When Fe5Rh in P4/mmm is calculated with r²SCAN, the magnetization M is 2.48 μB/atom. We ran r2SCAN+rVV10 on Na3Ba2US6 in C2/m and found that its magnetization M is 0.00 μB/atom. When Ba2Co5Ge4 in C2/m is calculated with r²SCAN, the magnetization M is 0.00 μB/atom. We ran r2SCAN+U on LiCoPdO4 in Imma and found that its magnetization M is 0.00 μB/atom. When Y2CoRhGa4 in Amm2 is calculated with r²SCAN, the magnetization M is 0.00 μB/atom. When VCoP in Pnma is calculated with r²SCAN, the magnetization M is 0.00 μB/atom. We ran r²SCAN on Y6Ni2Zn in Immm and found that its magnetization M is 0.00 μB/atom. We ran r²SCAN on Y2Ru3Ga4 in Fmmm and found that its magnetization M is 0.00 μB/atom. When Nb3MnIr4 in Pmma is calculated with r²SCAN, the magnetization M is 0.00 μB/atom. We ran r2SCAN+rVV10 on Rb2NbCl6 in I4/mmm and found that its magnetization M is 0.00 μB/atom. When Rb3PaNp3S8 in R-3m is calculated with r2SCAN+rVV10, the magnetization M is 0.87 μB/atom. When Zr2CoGa3 in P6_3/mmc is calculated with r²SCAN, the magnetization M is 0.42 μB/atom. When BiIn2CrO6 in R3 is calculated with r2SCAN+U, the magnetization M is 0.00 μB/atom. We ran r2SCAN+U on KPu2Br6 in P-31m and found that its magnetization M is 1.22 μB/atom. We ran r²SCAN on Sr3CaCu4O8 in Pmmm and found that its magnetization M is 0.00 μB/atom. We ran r2SCAN+U on Cu2Fe3P6TeO24 in P1 and found that its magnetization M is 0.11 μB/atom.